First-principles data

## ZnTe:Cu ([Cu] = 10^16.9 cm⁻³, growth temperature 650 °C, anion share 0.93)
VASP (PBEsol with hybrid band edges) results
log10 of the holes per cm³: 16.76
log10 of the compensating charge per cm³: 12.41
supersaturation: -0.735 eV

## CuInSe2:Cd (N_Cd = 10^20.7 cm⁻³, T_growth = 650 °C, anion share = 1, Cu share = 0.75)
VASP (PBEsol) results
log10 of the holes per cm³: 20.91
acceptor level: 0.0386 eV
log10 of the compensating charge per cm³: 20.22
supersaturation: -0.187 eV

## SnS:Li ([Li] = 10^19.3 cm⁻³, growth temperature 525 °C, anion share 0.7)
Our DFT code (r²SCAN) results
log10 of the holes per cm³: 19.95
log10 of the compensating charge per cm³: 13.83
log10 of the solubility per cm³: 20.46
supersaturation: -0.326 eV

## CuGaSe2, doped with 10^20.2 cm⁻³ Be, grown at 950 °C with anion share 0 and copper share 0.4
Our DFT code (r²SCAN) results
log10 of the holes per cm³: 20.49
acceptor level: 0.0408 eV
supersaturation: -0.250 eV

## 10^20.2 cm⁻³ Al-doped 4H-SiC from growth at 1970 °C and anion share 1
Our DFT code (r²SCAN) results
log10 of the holes per cm³: 19.77
log10 of the compensating charge per cm³: 15.67
log10 of the solubility per cm³: 20.44
supersaturation: -0.251 eV

## ZnTe with a ZnSe content of 1%, doped with 10^15.4 P atoms/cm³ and 10^16 Cl atoms/cm³, after growth at 475 °C with anion share 0.45
VASP (PBEsol) results
log10 of the holes per cm³: 16.85
acceptor level: 0.0453 eV
log10 of the solubility per cm³: 19.15
supersaturation: 0.348 eV

## CuGaSe2 with 10% CuInSe2, doped with 10^15.7 cm⁻³ Zn, grown at 550 °C with anion share 1 and copper share 1 and 10^0 bar of hydrogen, annealed at 350 °C
VASP (PBEsol) results
log10 of the holes per cm³: 20.83
log10 of the compensating charge per cm³: 18.51
supersaturation: -0.950 eV

## GaSb doped to 10^19.95 cm⁻³ with zinc, grown at 700 °C in 10^−3 bar of hydrogen with the anion chemical potential a fraction 0.75 of the way from the anion-poor to the anion-rich limit, and subsequently annealed at 500 °C
VASP (PBEsol with hybrid band edges) results
log10 of the holes per cm³: 19.95
acceptor level: 0.0107 eV
log10 of the solubility per cm³: 20.42
supersaturation: -0.276 eV

## magnesium-doped InP containing 15 mol% AlP, with a dopant concentration of 10^18.3 cm⁻³, after growth in 10^−1 bar of hydrogen at 720 °C and anion share 0.75 followed by annealing at 550 °C
Our DFT code (r²SCAN) results
log10 of the holes per cm³: 18.18
acceptor level: 0.0417 eV
supersaturation: -0.185 eV

## WS2:Nb ([Nb] = 10^20.6 cm⁻³, growth temperature 1100 °C, anion share 1)
VASP (PBEsol with hybrid band edges) results
log10 of the holes per cm³: 20.60
supersaturation: 0.124 eV

## ZnTe:P ([P] = 10^16.5 cm⁻³, growth temperature 1000 °C, anion share 0)
Our DFT code (r²SCAN) results
log10 of the holes per cm³: 17.77
log10 of the compensating charge per cm³: 13.66
log10 of the solubility per cm³: 20.34
supersaturation: -1.61 eV

## phosphorus-doped CdTe containing 50 mol% ZnTe, with a dopant concentration of 10^16.8 cm⁻³, after growth in 10^0 bar of hydrogen at 750 °C and anion share 0.15 followed by annealing at 400 °C
VASP (PBEsol with hybrid band edges) results
log10 of the holes per cm³: 16.77
log10 of the compensating charge per cm³: 14.93
supersaturation: -0.679 eV